Calculated properties

We ran HSE on tetragonal Mg2Hf2Ti (I4/mmm, tetragonal) and found that its lowest zone-center optical phonon frequency (negative if imaginary) is 68.75 cm-1.
When monoclinic K2GaInO4 (P2/m, monoclinic) is calculated with vdW-DF3-opt2, the lowest zone-center optical phonon frequency (negative if imaginary) is 111.9 cm-1.
When orthorhombic Tl2PdCl3Br (Amm2, orthorhombic) (-1.6% strain applied along the [001] axis) is calculated with GGA-PBEsol (remark: without LO-TO splitting), the top zone-centre optical mode is 329 cm-1.
We ran LAK on rhombohedral LuAuTe2 (R-3m, rhombohedral) and found that its conduction-band effective mass is 0.24 m0.
We ran vdW-DF-cx on tetragonal YZrIr2Al (I-4m2, tetragonal) (-1.2% strain applied along the [001] axis) and found that its V/N is 19.6 Å3/atom.
We ran PET-OMat-S+D3(BJ) (machine-learned potential) on triclinic Ag4Zn2Si2Se3S5 (P1, triclinic) and found that its G_Hill is 17.92 GPa, its Hill Young's modulus EH is 49.07 GPa, its highest Γ-point phonon frequency of the simulation cell is 510.7 cm-1, its ΔH_mix relative to Ag2ZnSiS4 (Pmn21) and Ag2ZnSiSe4 (Pmn21) is -0.165 meV/atom, its Voigt-Reuss-Hill Poisson ratio ν_VRH is 0.369 and its polycrystalline P-wave velocity is 4.212 km s⁻¹.
We ran WC on tetragonal LaNi2Ga2 (I4/mmm, tetragonal) (remark: doubtful: it includes the strain energy of another functional's geometry) and found that its ΔHf is -0.54 eV atom⁻¹.
We ran r²SCAN on TaNO (C2/m) and found that its lowest zone-center optical phonon frequency (negative if imaginary) is 71.72 cm-1, its mean clamped-ion dielectric constant is 6.715 and its long-wavelength index of refraction (isotropic average) is 2.591.
We ran r2SCAN+rVV10 on defect chalcopyrite manganese thiogallate (under biaxial strain of +3% in the (001) plane, other dimensions fixed) and found that its largest atomic spin magnetic moment is 4.397 μB, its strain energy per atom is 11.06 meV/atom and its average of the two in-plane principal stresses (tension taken as positive) is 2.600 GPa.
We ran HSE on cubic cadmium selenide (F-43m, cubic) (+1% strain applied along the [110] axis) and found that its calculated bandgap energy is 1.47 eV. In experiments on unstrained CdSe (zincblende, F-43m), the band gap is 1.7 eV (300 K).
When rhombohedral ordered Ba0.8Ca0.2Se (R-3m, rhombohedral) (shear strain of +1.12% between the [0001] and [1-100] directions) is calculated with PET-MAD-S 1.6 (machine-learned potential), the strain energy per atom is 0.447 meV/atom and the shear stress is 0.367 GPa.
When Ba2Ta2O7 (Imma) (+2.4% shear strain between [001] and [010]) is calculated with r²SCAN, the ⟨dNN⟩ is 2.079 Å, the shortest Ta–neighbor distance in the first coordination shell is 1.931 Å and the distance from tantalum to the furthest atom in its first coordination sphere is 2.045 Å.
When cubic Mn3Ir (Pm-3m, cubic) is calculated with HISS, the calculated bandgap energy is 0.00 eV. In the lab, Mn3Ir (L12 (AuCu3 type), Pm-3m) shows a band gap of 0 eV (metallic, no gap).
When orthorhombic MoIr5 (Cmmm, orthorhombic) is calculated with r²SCAN, the distance from iridium to the furthest atom in its first coordination sphere is 2.825 Å.
When trigonal HfVBr6 (P-31m, trigonal) is calculated with optPBE-vdW, the conduction-band effective mass is 0.97 m0.
We ran r2SCAN50 on orthorhombic Hf2PbSiO8 (Cmm2, orthorhombic) and found that its calculated bandgap energy is 6.30 eV.